DFT results

| crystal | space group | case | theory | formation energy [eV] |
|---|---|---|---|---|
| hafnium titanium silicide (Hf8Ti25Si15) | I422, tetragonal | V_Ti (q = 0) defect, Ti-rich | r2SCAN meta-GGA | -0.6 |
| As2 Cd2 S1 Sr2 | R-3m, rhombohedral | V_S (q = 0) defect, S-rich | r²SCAN+rVV10 | 5.2 |
| potassium silver phosphide (K2AgP) | Cmcm, orthorhombic | V_Ag (q = 0) defect, Ag-rich | r²SCAN+rVV10 | 1.6 |
| cobalt nickel silicide (CoNiSi) | P63/mmc, hexagonal | V_Ni (q = 0) defect, Ni-rich | r2SCAN meta-GGA | 0.8 |